Simulation summary

Task: estimate the HSE06 result for interstitial O near the interface of HfO2/SiO2 on Si(001) (1.1 Å into the amorphous SiO2 from interface 1, the upper (001) face of Si against SiO2, bonded to 2 Si at charge 0, bonded to 2 Si at charge -2) (remark: one site in one model; the defect moves or rebonds away from this site; not converged with the cell's size; its depth differs with its charge; this method missed its lab check).
Answer: effective correlation energy U_eff at charge state -1 -8.92 eV

Task: estimate the r²SCAN-D4/SMD//B3LYP-D4 result for the aqueous cleavage of the Si-Si bond of Si(GeH3)2(OH)-SiH3 (a cluster model of SiGe) by OH⁻ (3 further explicit waters, etchant at 1 mol/L, associative path) (remark: this method missed its lab check).
Answer: free energy of the pre-reaction complex with respect to the isolated reactants at 25 °C -20.0 kJ mol⁻¹, ΔG‡(TS1) vs. separated reactants (Si–O formation, 25 °C) 37.2 kJ mol⁻¹, ΔG for forming the first intermediate, an adduct, from the separate reactants at 25 °C 4.9 kJ mol⁻¹, relative Gibbs energy of TS2 (Si-Si cleavage, 25 °C, separated reactants = 0) 27.0 kJ mol⁻¹, ΔG(separated reactants → Int2) at 25 °C, with the bond cleaved and a new substituent on the central atom 6.4 kJ mol⁻¹ and free energy of the H-transfer transition state TS3 relative to the isolated reactants at 25 °C -2.0 kJ mol⁻¹

Q: What does r2SCAN give for an ordered alloy with P on 1 of 8 N sites in AlN (P63mc) (wurtzite structure, neutral Al8N7P cell of symmetry P3m1, in tension along [0001], other stresses relaxed)?
A: The strain energy at 11.9% tensile strain is 140.6 meV/atom and the strain energy at 12.5% tensile strain is 153.7 meV/atom.

Q: What does PBE0-D3(BJ) on r²SCAN+rVV10 geometries give for the reaction Si-O + NH3 → Si-NH2 + H-O of one molecule with one Si-O bond in Si₃₀C₁₀O₅₅H₃₀ model of organosilicate glass (SiCOH) with a methyl-to-silicon ratio of 1:3 (attack on the Si of an SiO4 unit at one 1.63 Å bond chosen for a low saddle point, leaving O shared by 2 Si with a bridging angle of 126°) (remark: not checked against measurements; the glass is a bond-switching model)?
A: The energy of the pre-reaction complex relative to the gas-phase molecule and the bare glass is -0.42 eV.

Task: estimate the ωB97M-V/SMD//B3LYP-D4 result for the first intermediate in the aqueous cleavage of the Si-O bond of Si(OH)3-OSi(OH)3 (a cluster model of SiO2) by HF with acetic acid (3 further explicit waters, etchant at 1 mol/L, its parts already together, associative path; at this point: adduct).
Answer: bond order (Wiberg) of the Si–O linkage to the departing fragment 0.56, IAO net charge q(Si) of the central atom 1.92 e, net atomic charge of the leaving O from IAO population analysis -1.05 e and Wiberg bond index (WBI) for the new Si-F bond 0.48

Q: What does DD-PBE0 give for the nitrogen-on-oxygen substitutional defect in InGaZnO₄ (amorphous, low density, 4.75 g/cm³) (Fermi level at the conduction band edge, reference states ½N₂ and ½O₂, oxygen site with original nearest neighbors Ga (1.80 Å) and Zn (1.91, 2.10 Å)) (remark: a learned potential made the glass; not checked against measurements, and a related check on crystals missed; one site in one model)?
A: The E^f (q = +1) is 6.57 eV and the E^f (q = -1) is 3.40 eV.

Task: estimate the r²SCAN+rVV10 result for single Sn atom on unsupported 1H-phase WS₂ monolayer with one substitutional O at an upper-face S site (remark: this method missed its lab check).
Answer: depth of the deepest binding site below the free-atom energy (positive if bound) 1.06 eV, saddle-point energy for passing through, measured from the free-atom limit 5.83 eV, energy at the most stable site relative to bulk Sn 2.33 eV, formation energy of the pass-through transition state, referenced to bulk Sn 9.22 eV, ΔE at the most stable site, relative to an adatom on the defect-free sheet -0.05 eV and energy at the top of the pass-through path measured from the adatom state on the pristine monolayer 6.85 eV

Q: What does RPBE//rev-vdW-DF2 give for scission of surface-bound CHC(C)O into surface-bound CCO and CH on Ir(211)?
A: The activation energy from the adsorbed reactant is 0.91 eV.

Q: What does r²SCAN with HSE06 band edges give for C on O's site in ZrO2 (Pca21) (on the 4a site with 3 Zr + 1 O neighbours at a mean 2.23 Å) (remark: a charge may not be stable)?
A: The no-phonon line energy for hole trapping by the defect in charge state +2 is 2.78 eV, the E_rel (h⁺ capture at q = +2) is 1.21 eV and the free-to-bound emission linewidth at 300 K (hole capture in charge state +2) is 0.71 eV.

Q: What does ωB97M-V//PBE0-D3(BJ) give for the gas-phase reaction Si(NMe2)3(iPr-amd) → Si(NMe2)3 + iPr-amd (iPr-amd: N,N'-diisopropylacetamidinato) (remark: not checked against measurements)?
A: The bond dissociation energy at 298 K (as an enthalpy) is 415.6 kJ mol⁻¹, the ΔG (298 K, 1 bar) is 342 kJ mol⁻¹, the ΔG (500 K, 1 bar) is 292 kJ mol⁻¹ and the ΔG (700 K, 1 bar) is 242 kJ mol⁻¹.

Task: estimate the HSE06 (partly with r²SCAN force constants) + T-matrix and Boltzmann transport result for a Bi-on-C substitution in 4H-SiC (P6₃mc, No. 186) (4H polytype, C(h) site, q = +1, no phonon-carrier scattering, directionally averaged) (remark: the same calculation in r2SCAN missed its lab check on dopants that give free carriers; the defect's scattering is probably a little low; from a small supercell, whose images affect the defect strongly).
Answer: defect concentration for a 10% reduction in lattice thermal conductivity at 300 K 1.3e+18 cm^-3 and defect concentration for a 50% reduction in lattice thermal conductivity at 300 K 2.5e+19 cm^-3

Task: estimate the LC-ωPBE-D3(BJ)/SMD//B3LYP-D4 with no outer waters result for the aqueous conversion of [TaO(C6H4NO2)(OH)2(H2O)] (distorted octahedral, singlet, ligand bound by 1 carboxyl O and 1 ring N) to [Ta(C6H4NO2)(OH)4] (octahedral, singlet, ligand bound by 1 carboxyl O and 1 ring N) (balanced by liquid water; ligand, in any protonation state: picolinate) (remark: not checked against measurements).
Answer: standard Gibbs energy change at 25 °C -12.1 kJ mol⁻¹

Q: What does r²SCAN+rVV10 give for wurtzite AlN with 41.7% Lu on the cation sublattice (stress-free, Al₂₈Lu₂₀N₄₈ SQS supercell, one configuration)?
A: The average Born effective charge of Al perpendicular to the c axis is 2.66 e, the mean BEC of Al along c is 2.78 e, the average Born effective charge of Lu perpendicular to the c axis is 2.84 e, the mean BEC of Lu along c is 3.11 e, the average Born effective charge of N perpendicular to the c axis is -2.73 e and the mean BEC of N along c is -2.92 e.

Task: estimate the LAK on r²SCAN geometries result for an O atom (bonded to 3 In; 2.88 Å from the defect) at an O vacancy holding one H (charge -1; as H on metal; the missing O was bonded to 3 In; nearest metals In at 2.1 Å, In at 2.1 Å, In at 3.1 Å, In at 3.6 Å and Ga at 3.7 Å) in amorphous In-Ga-Zn oxide (In:Ga:Zn = 10:1:1) (remark: such values missed their lab check; a learned potential made the glass; it may ionize in a larger cell; metals trap two of the electrons, and in HSE06 such forms are almost never as stable as charge +1; includes a lasting rearrangement of the glass).
Answer: nuclear quadrupole coupling constant C_Q of ¹⁷O 5.66 MHz

Q: What does r2SCAN give for the 180° domain wall on (31-40) in wurtzite ZnS (an IDB* with a kink every 3½ cells, whose step moves those kinks, at +2% biaxial strain across the polar axis) (remark: not checked against measurements)?
A: The γDW is 145.4 mJ/m², the Peierls barrier of the domain wall per unit area is 56.1 mJ/m² and the ΔP (across the wall) is 121.1 μC/cm².

Task: estimate the r²SCAN+rVV10 result for wurtzite GaN with 8.33% B on the cation sublattice ((0001) film, -2% biaxial strain, Ga₄₄B₄N₄₈ SQS cell, homogeneous polarization switching via the h-BN-like structure) (remark: this method missed its lab check; real films switch at far lower fields).
Answer: theoretical intrinsic coercivity from the steepest slope of the polarization-reversal path, forward 47.9 MV/cm and intrinsic switching field from the maximum slope of the energy path, backward 48.3 MV/cm